Simulation summary

Compound	Functional	Remark	Harmonic free energy of adsorption at 10 Pa (200 °C) [eV]	Harmonic free energy of adsorption at 10 Pa (300 °C) [eV]	Harmonic free energy of adsorption at 10 Pa (400 °C) [eV]
SiH4 adsorbed on Ru(10-11)	rev-vdW-DF2	this method missed its lab check on binding energies; some starts fell apart, so it may be short-lived	-1.25	-1.04	-0.83
AlBr3 on the (111) surface of molybdenum	rev-vdW-DF2	this method missed its lab check on binding energies; some starts fell apart, so it may be short-lived	-2.87	-2.60	-2.35
I2/MoSi2(10-11) (hexagonal phase, Si termination)	rev-vdW-DF2	this method missed its lab check on binding energies; some starts fell apart, so it may be short-lived	0.19	0.42	0.65
SiHCl3 surface species on C54-TiSi2(131) with Si and Ti in the outermost layer (axis lengths a < b < c)	r2SCAN+rVV10//rev-vdW-DF2	the same calculation in rev-vdW-DF2 missed its lab check on binding energies	0.23	0.47	0.71